Task: estimate the GGA-PBE result for Zr2O3S [Pmm2, No. 25] (-1% equibiaxial strain in (001)).
Answer: conduction-band effective mass 0.66 m₀

Q: What does GGA-PBE give for the calcium tin zirconium oxide CaSnZr2O6 [P4/mmm, No. 123]?
A: The conduction-band effective mass is 0.71 m₀.

Task: estimate the GGA-PBEsol result for the lead zinc oxide PbZnO2 [P4/nmm, No. 129] (+1% equibiaxial strain in (001)) (remark: doubtful: the gap is so narrow that the bands may be inverted).
Answer: conduction-band effective mass 0.25 m₀

Q: What does rev-vdW-DF2 give for ordered MoSe0.25Te1.75 [Pm, No. 6] (-2.4% equibiaxial strain in (001)) (remark: doubtful)?
A: The conduction-band effective mass is 0.44 m₀.

Q: What does rVV10 give for the tin zinc oxide SnZnO2 [P21/m, No. 11] (remark: doubtful)?
A: The conduction-band effective mass is 0.48 m₀.

Q: What does GGA-PBEsol give for Pb4SSeTe2 [Pmm2] (+1.6% biaxial strain in the (001) plane) (remark: doubtful: the gap is so narrow that the bands may be inverted)?
A: The conduction-band effective mass is 0.17 m₀.

Task: estimate the LDA (VWN) result for B1 PbSe (remark: doubtful: the gap is so narrow that the bands may be inverted).
Answer: conduction-band effective mass 0.11 m₀
Experiment gives PbSe (Fm-3m) an electron mass of 0.07 m_e (300 K).

Q: What does r2SCAN+rVV10 give for a 2D form of ordered In0.5Ga0.5Se?
A: The conduction-band effective mass is 0.17 m₀.

Task: estimate the GGA-PBEsol result for ordered In0.75Sc0.25N [P3m1, No. 156] (constrained to the In3AlN4 lattice).
Answer: conduction-band effective mass 0.13 m₀

Q: What does DFT-LDA give for the magnesium hafnium oxide MgHfO3 [Cm, No. 8] (constrained to the CdHfO3 lattice)?
A: The conduction-band effective mass is 0.41 m₀.

Q: What does r2SCAN+rVV10 give for ordered BeI1.25Br0.75 [P1, No. 1]?
A: The conduction-band effective mass is 0.84 m₀.

Task: estimate the GGA-PBE result for ZrPbO2Se [P4/mmm, No. 123] (P = 5 GPa).
Answer: conduction-band effective mass 0.13 m₀

Task: estimate the rSCAN result for Ge3Sn3N8 [R-3m] (-2% biaxial strain in the (11-20) plane).
Answer: conduction-band effective mass 0.18 m₀

Q: What does PBE+D3(BJ) give for NaPF4 [Cmcm, No. 63]?
A: The conduction-band effective mass is 1.48 m₀.

Q: What does AM05+U give for the copper scandium gallium oxide Cu2ScGaO4 [P-3m1, No. 164]?
A: The conduction-band effective mass is 0.45 m₀.

Q: What does GGA-PBE give for ZrSiC2 [P3m1, No. 156] (remark: doubtful)?
A: The conduction-band effective mass is 0.50 m₀.

Task: estimate the r²SCAN result for the silver magnesium gallium selenide AgMg2GaSe4 [Pmn21, No. 31] (+3.6% biaxial strain in (010), no Poisson relaxation).
Answer: conduction-band effective mass 0.17 m₀

Task: estimate the r²SCAN result for the potassium niobium tungsten oxide KNbWO6 [Imma, No. 74].
Answer: conduction-band effective mass 0.77 m₀

Task: estimate the optB88-vdW result for ordered Sr0.5Ca0.5SnO3 [I-42m, No. 121].
Answer: conduction-band effective mass 0.31 m₀

Task: estimate the rev-vdW-DF2 result for ordered GeS0.5Se0.5 [P21/m, No. 11] (+0.75% [010] uniaxial strain).
Answer: conduction-band effective mass 0.26 m₀

Task: estimate the GGA-PBEsol result for ordered LaTa0.5Nb0.5O4 [P2, No. 3] (uniaxially strained by +1% along [001], zero transverse strain).
Answer: conduction-band effective mass 2.30 m₀

Q: What does GGA-PBEsol give for Ti3SiO8 [C2/m, No. 12] (constrained to the Ge3SiO8 lattice)?
A: The conduction-band effective mass is 0.84 m₀.

Q: What does GGA-PBE give for thortveitite-type In2Ge2O7 [C2/m] (+0.8% uniaxial strain along [100])?
A: The conduction-band effective mass is 0.23 m₀.

Task: estimate the GGA-PBE result for ordered In0.25Ga0.75N [P3m1, No. 156] (uniaxially strained by -2.4% along [0001], zero transverse strain).
Answer: conduction-band effective mass 0.11 m₀

Task: estimate the PBE+D3 result for ordered LiCd0.5Zn0.5P [R3m, No. 160] (-4.5% [1-100] uniaxial strain).
Answer: conduction-band effective mass 0.10 m₀

Q: What does GGA-PBEsol give for ordered InGa0.5Al0.5S3 [P-6m2, No. 187] (P = 2 GPa)?
A: The conduction-band effective mass is 0.11 m₀.

Task: estimate the rev-vdW-DF2 result for ordered Sn0.5Ge0.5S0.25Se0.5Te0.25 [Pm, No. 6] (P = 1.5 GPa) (remark: doubtful: the gap is so narrow that the bands may be inverted).
Answer: conduction-band effective mass 0.30 m₀

Task: estimate the GGA-PBE result for SrPbTi2O6 [P4/mmm] (-3% uniaxial strain along [001]) (remark: doubtful).
Answer: conduction-band effective mass 0.66 m₀

Task: estimate the GGA-PBEsol result for the magnesium manganese selenide MgMn3Se4 [P-4m2, No. 115] (remark: doubtful).
Answer: conduction-band effective mass 1.77 m₀

Task: estimate the PBE+D3(BJ) result for Zr2Cd2P3Cl3 [C2/m, No. 12] (constrained to the Cd2Ti2P3Cl3 lattice).
Answer: conduction-band effective mass 0.67 m₀

Q: What does PBE+D4 give for layered α-AlLiO2 (+1.5% biaxial strain in (0001), no Poisson relaxation)?
A: The conduction-band effective mass is 0.50 m₀.

Q: What does DFT-LDA give for the zinc tin oxide ZnSnO3 [R32, No. 155] (-3.6% biaxial strain in (0001), no Poisson relaxation)?
A: The conduction-band effective mass is 0.19 m₀.